DFT results

When Mg2CdSe3 [Cc, monoclinic] is calculated with derived from AMSET without the carriers' screening of phonons (r2SCAN's bands fitted to HSE06's, with spin-orbit coupling), and from the phonons' Boltzmann equation (r2SCAN), the figure of merit zT at 900 K and optimal electron doping, with κl scaled from its 300 K value is 0.193.